Within MACE-MPA-0 (machine-learned potential), orthorhombic Ta6Mo5Co (No. 71) (remark: without LO-TO splitting) is found to have a maximum zone-center phonon frequency (no LO-TO splitting) of 235 cm⁻¹.
The (001) surface plane of orthorhombic MgY2 (No. 63) (10.8 Å film) was studied in r2SCAN+D3(BJ)-ATM, where its surface energy per unit area equals 1.14 J/m2.
Within HSE06, the (101) surface plane of tetragonal TaNb4Mn5 (No. 123) (5.9 Å film) is found to have a theoretical band gap E_g of 0.00 eV.
Within PET-OMat-S (machine-learned potential), the (010) surface plane of orthorhombic TiMo6 (No. 69) (11.1 Å film) is found to have a surface energy per unit area of 2.62 J/m2.
Within r2SCAN, the (100) surface plane of tetragonal Sc2As (No. 129) (11.8 Å film) is found to have an avg. NN distance r_NN of 2.762 Å, a slab thickness d between the centres of the outermost atoms of 10.57 Å and a minimum interatomic distance of 2.694 Å.
Au_Pt (11-fold site) in trigonal Pt2Ge (No. 157) (1 in 18) was studied in HISS, where its D(E) averaged from about 0.4 eV below to about 0.4 eV above E_F equals 0.113 states/eV per atom.
Within PBEsol, monoclinic Cu2AlInO4 (No. 10) is found to have a mean atomic volume of 11.7 Å^3/atom.
rhombohedral KGdS2 (No. 166) was studied in PBEsol, where its formation energy from the elements equals -1.92 eV per atom.
Within PET-OMat-S (machine-learned potential), the (101) surface plane of tetragonal NbPd2Al3 (No. 123) (11.3 Å film) is found to have a surface energy per unit area of 1.64 J/m2.
Within r2SCAN+D3(BJ)-ATM, the (001) surface plane of orthorhombic SrZn (No. 62) (15.5 Å film) is found to have a surface energy per unit area of 0.64 J/m2.
Within TM, Ge_Ga in cubic Co3GaC (No. 221) (1 in 7) is found to have a D(E) averaged from about 0.4 eV below to about 0.4 eV above E_F of 0.786 states/eV per atom.
tetragonal Y4HfTiIr2Si4 (No. 121) was studied in r2SCAN, where its formation energy from the elements equals -0.94 eV per atom.